DFT results

formula, space group, case, theory, result
ZnSnSbP, Cc, -, r2SCAN meta-GGA, mean interatomic distance between phosphorus and its 4 nearest neighbouring atoms 2.467 Å; mean interatomic distance between antimony and its 4 nearest neighbouring atoms 2.729 Å
In3Ga3Sb2AsP3, Cm, -, r2SCAN meta-GGA, mean interatomic distance between phosphorus and its 4 nearest neighbouring atoms 2.496 Å; mean interatomic distance between arsenic and its 4 nearest neighbouring atoms 2.526 Å
B2AsP, Cm, -, r2SCAN meta-GGA, mean interatomic distance between phosphorus and its 4 nearest neighbouring atoms 1.986 Å; mean interatomic distance between arsenic and its 4 nearest neighbouring atoms 2.050 Å
Mg4Ga2AsPN8, Pm, -, r2SCAN meta-GGA, mean interatomic distance between phosphorus and its 4 nearest neighbouring atoms 1.670 Å; mean interatomic distance between arsenic and its 4 nearest neighbouring atoms 1.798 Å
Al3GaPNAs2, Amm2, -, r2SCAN meta-GGA, mean interatomic distance between phosphorus and its 4 nearest neighbouring atoms 2.345 Å
InAl2AsPSb, C2, -, HSE06 hybrid DFT, mean interatomic distance between phosphorus and its 4 nearest neighbouring atoms 2.455 Å; mean interatomic distance between arsenic and its 4 nearest neighbouring atoms 2.536 Å
K2Mg2SbP, P21/m, 2 + 2 superlattice, r2SCAN meta-GGA, mean interatomic distance between phosphorus and its 4 nearest neighbouring atoms 2.649 Å; mean interatomic distance between antimony and its 4 nearest neighbouring atoms 2.895 Å
Ga3P2Sb, Cm, -, r2SCAN meta-GGA, mean interatomic distance between phosphorus and its 4 nearest neighbouring atoms 2.407 Å
Ag2Hf2NbPO10, C2, -, r2SCAN meta-GGA, mean interatomic distance between phosphorus and its 4 nearest neighbouring atoms 1.546 Å; mean interatomic distance between niobium and its 4 nearest neighbouring atoms 1.839 Å
In4NSbPAs, Cm, -, r2SCAN meta-GGA, mean interatomic distance between phosphorus and its 4 nearest neighbouring atoms 2.562 Å; mean interatomic distance between antimony and its 4 nearest neighbouring atoms 2.802 Å
In3Ga3Sb2As3P, Cm, -, r2SCAN meta-GGA, mean interatomic distance between phosphorus and its 4 nearest neighbouring atoms 2.488 Å; mean interatomic distance between arsenic and its 4 nearest neighbouring atoms 2.563 Å
In3GaP2As2, Cm, -, r2SCAN meta-GGA, mean interatomic distance between phosphorus and its 4 nearest neighbouring atoms 2.534 Å